r2SCAN run on Co2Ti10N5TeI2 (P-4m2, No. 115) finished: density = 4.94 g/cm³, energy above competing phases = 98 meV/atom, cohesive energy = 5.48 eV/atom, states at Fermi level = 0.46 per eV per atom
r2SCAN run on Ti2Co2SnSe (P-4m2, No. 115) finished: density = 7.25 g/cm³, energy above competing phases = 114 meV/atom, cohesive energy = 4.66 eV/atom
r2SCAN run on schafarzikite-type zinc antimonite finished: density = 5.68 g/cm³, energy above competing phases = -8 meV/atom, cohesive energy = 4.04 eV/atom
r2SCAN run on K2GeH2 (P21/m, No. 11) finished: density = 2.14 g/cm³, energy above competing phases = 16 meV/atom, cohesive energy = 2.29 eV/atom
r2SCAN+rVV10 run on NaHg2GaPo4 (I-42m) finished: density = 7.39 g/cm³, energy above competing phases = 59 meV/atom, cohesive energy = 2.15 eV/atom, states at Fermi level = 0.01 per eV per atom
r2SCAN run on V4SiC2 (Cmcm, No. 63) finished: density = 5.59 g/cm³, energy above competing phases = 54 meV/atom, cohesive energy = 6.12 eV/atom, states at Fermi level = 0.53 per eV per atom
r2SCAN+rVV10 run on W3Mn (Fm-3m, No. 225) finished: density = 16.80 g/cm³, energy above competing phases = 162 meV/atom, cohesive energy = 7.00 eV/atom, states at Fermi level = 0.62 per eV per atom
r2SCAN+rVV10 run on ordered GeTe0.75S0.25 (R3m, No. 160) finished: density = 5.62 g/cm³, energy above competing phases = 69 meV/atom, cohesive energy = 3.41 eV/atom
r2SCAN run on vanadium dioxyfluoride (Cc, No. 9) finished: density = 3.49 g/cm³, energy above competing phases = 52 meV/atom, cohesive energy = 5.40 eV/atom
r2SCAN run on ScTe2 (P-3m1, No. 164) finished: density = 5.31 g/cm³, energy above competing phases = 162 meV/atom, cohesive energy = 3.89 eV/atom, states at Fermi level = 0.60 per eV per atom
r2SCAN+rVV10 run on PbBi3Sb6 (R3m) finished: density = 8.01 g/cm³, energy above competing phases = 31 meV/atom, cohesive energy = 2.74 eV/atom, states at Fermi level = 0.35 per eV per atom
r2SCAN+U+rVV10 run on layered LCO finished: density = 5.15 g/cm³, energy above competing phases = -59 meV/atom [experiment: density = 5.1 g/cm³ (layered, theoretical density)]
r2SCAN run on Sc3Ru4Sn (Im-3m, No. 229) finished: density = 8.43 g/cm³, energy above competing phases = -34 meV/atom, cohesive energy = 5.64 eV/atom, states at Fermi level = 0.57 per eV per atom
r2SCAN run on BaHg2As2 (I41/amd) finished: density = 6.98 g/cm³, energy above competing phases = -15 meV/atom, cohesive energy = 2.35 eV/atom
r2SCAN run on Ca3Au4 (R-3, No. 148) finished: density = 9.29 g/cm³, energy above competing phases = 2 meV/atom, cohesive energy = 3.67 eV/atom, states at Fermi level = 0.37 per eV per atom
r2SCAN run on Sc4SbS3 (P63/mmc, No. 194) finished: density = 4.26 g/cm³, energy above competing phases = 38 meV/atom, cohesive energy = 5.28 eV/atom, states at Fermi level = 0.55 per eV per atom